First-principles data

1. a-InGaZnO4, Zn atom (bonded to 4 O at 1.91 to 2.05 Å), sample 6, generated by quenching, no defect introduced: HSE06 on r²SCAN geometries (remark: such values missed their lab check; a learned potential made the glass) quadrupole coupling C_Q of ⁶⁷Zn 47.7 MHz